Simulation summary

Formula  Space group  Theory  Energy of mixing from CsAlH2 and CsGaH2 in the Cmcm structure [meV/atom]
Cs4AlGa3H8  Cm  HSE06  -2.280
Cs$_2$AlGaH$_4$  Pm  HSE06  -4.670